First-principles data

formula  functional  remark  activation barrier from the separately adsorbed reactants [eV]
reaction AlCl3* + ScBr3* → AlBrCl3* + ScBr2* on the Al/Sc-terminated Al3Sc(111) surface  rev-vdW-DF2  this method missed its lab check; only an estimate, as no saddle converged; further bonds break past the saddle; the top lies below the separated reactants or products  0.58
Pt(CH$_3$)$_2$* + H* → Pt(CH$_3$)* + CH$_4$* on Pt(111)  optB88-vdW//rev-vdW-DF2  the same calculation in rev-vdW-DF2 missed its lab check  0.84
the reaction Mo(C2H5)Br3* + H* → MoBr3* + C2H6* on Mo(110)  RPBE//rev-vdW-DF2  a reactant or product has no intact minimum; further bonds break past the saddle  0.88
CH$_3$C(O)NCH$_2$* + O* → CH$_3$C(O)NCH* + OH* on Ru(0001)  optB88-vdW//rev-vdW-DF2  the same calculation in rev-vdW-DF2 missed its lab check  1.74
removal of one Cl from adsorbed cyclopentadienyltitanium trichloride by Al(CH$_3$)$_2$* to give CpTiCl2* and Al(CH$_3$)$_2$Cl* on Al-terminated Al$_3$Ti(110)  optB88-vdW//rev-vdW-DF2  the same calculation in rev-vdW-DF2 missed its lab check; a lower minimum lies just before the saddle; further bonds break past the saddle; the top lies below the separated reactants or products  -0.03
CH$_3$N(CH$_3$)CH$_2$C(CH$_3$)(O)O* + O* → CH$_3$N(CH$_3$)CHC(CH$_3$)(O)O* + OH* on Cu(111)  optB88-vdW//rev-vdW-DF2  the same calculation in rev-vdW-DF2 missed its lab check  1.11
surface reaction Al(C$_2$H$_5$)$_3$Cl* + CoCl* ⟶ Al(C$_2$H$_5$)$_2$Cl* + Co(C$_2$H$_5$)Cl* on the Al/Co-terminated CoAl(110) slab  rev-vdW-DF2  this method missed its lab check; the program warned about an electronic state; the path may rise further; the barrier may be far too high, as the path may not begin at the reactant's lowest pose; only an estimate, as no saddle converged; further bonds break past the saddle  1.36
Ir(CH$_2$CHCH$_2$)$_2$* + O* → Ir(CH$_2$CHCH$_2$)* + CH$_2$CH(CH$_2$)O* on Ir(111)  RPBE//rev-vdW-DF2  the barrier may be far too high, as the path may not begin at the reactant's lowest pose; only an estimate, as no saddle converged  1.80